Simulation summary

NbPt2 (Immm); r²SCAN; K_0 264 GPa
Hg8Tl (I4/mmm); r²SCAN+rVV10; K_0 27 GPa
Pt2Bi3Se (P-3m1); r²SCAN+rVV10; K_0 60 GPa
inverse perovskite Ti3InN; r²SCAN+rVV10; K_0 156 GPa
Ta2Pd3S8 (Pbam); r²SCAN+rVV10; K_0 37 GPa
Hg4TeSe3 (Pmn21); r²SCAN; K_0 44 GPa
Pu5Ru2Pt (I4/mcm); r²SCAN; K_0 88 GPa
Al8SiO14 (Pmc21); r²SCAN; K_0 124 GPa
Hf2CuSi4 (Cmcm); GGA-PBEsol; K_0 144 GPa
Ba2PI (R-3m); r²SCAN; K_0 28 GPa
IO3 (P-1); r²SCAN+D4; K_0 45 GPa
CuMg2InSe4 (I-42m); r²SCAN; K_0 54 GPa
Cd4BeSe5 (I-4); r²SCAN; K_0 56 GPa
Zr3TaC2N2 (R-3m); r²SCAN; K_0 271 GPa
GdPd5 (Cmmm); r²SCAN; K_0 147 GPa
AlGeSe3 (R-3); r²SCAN+D4; K_0 35 GPa
BaTiV2O8 (P-3m1); r²SCAN; K_0 77 GPa
chalcopyrite MgSiSb2; r²SCAN+rVV10; K_0 50 GPa
Tl2Au2P2Se6 (C2/m); r²SCAN; K_0 23 GPa
Ba4PtO6 (R-3c); r²SCAN+rVV10; K_0 92 GPa
NiAs2O6 (P-31m); r²SCAN; K_0 177 GPa
Sr4BiZrV6O22 (P1); r²SCAN; K_0 74 GPa
LaZn3Ge (Cmcm); GGA-PBEsol; K_0 86 GPa
MnGe2 (I4/mcm); r²SCAN; K_0 89 GPa
ScHf2N3 (P-3m1); GGA-PBEsol; K_0 258 GPa
Ca2Pt7InP3 (I-4m2); r²SCAN; K_0 163 GPa
CaCeReH6 (F-43m); r²SCAN; K_0 73 GPa
Lu2Si2O7 (C2/m); r²SCAN; K_0 160 GPa
Sr2TaO4 (I4/mmm); r²SCAN; K_0 145 GPa
Y16InRu15O48 (P-1); r²SCAN; K_0 201 GPa
CaLa2Se4 (I-42d); r²SCAN+rVV10; K_0 62 GPa
Ba16Zn8OsW7O48 (Fm-3m); r²SCAN; K_0 142 GPa